Computed values

r2SCAN run on Li₄NF [R-3m] finished: formation energy per atom = -1.30 eV per atom
vdW-DF3-opt1 run on PbHg2ZnTe4 [R3m] (remark: doubtful: it includes the strain energy of another functional's geometry) finished: formation energy per atom = -0.12 eV per atom